Computed values

crystal  system  functional  remark  result
OH-terminated amorphous SiO2 (4.1 OH nm⁻²)  Cl atom (in Cl2Mo; bonded to Mo; Cl-Mo 2.27 Å) of the adsorbed product of the step O-H* + (O)2MoCl3* → (O)3MoCl2* + HCl (earlier: MoCl5 binds at O-H and loses Cl as HCl, then the grafted group loses Cl as HCl to another O-H), surface coverage 0.69 nm⁻²  r2SCAN on r2SCAN+rVV10 geometries  one small patch, and a learned potential made the glass; the surface is metastable, as it has a lower form; the product may have lower forms  Bader charge on Cl in the ground state -0.46 e; net Bader charge of the core-ionized chlorine atom, core-hole charge included 0.12 e; extra electrons in the adsorbate's Bader volumes with the core hole relative to the ground state (overestimate of charge transfer) 0.35
bare NiSi(010), in the setting Pnma, whose b is the shortest axis  Cl atom (bonded to Ga) of intact adsorbed GaCl3, coverage 0.89 per nm²  r2SCAN on r2SCAN+rVV10 geometries  the thin slab distorts; the surface is metastable, as it has a lower form; partly dissociated, with a bond stretched by over 18%; at best metastable, as a reacted form is lower; a charge-transfer final state, so the main line may lie higher  net Bader charge of the core-ionized chlorine atom, core-hole charge included 0.07 e; extra electrons in the adsorbate's Bader volumes with the core hole relative to the ground state (overestimate of charge transfer) 0.64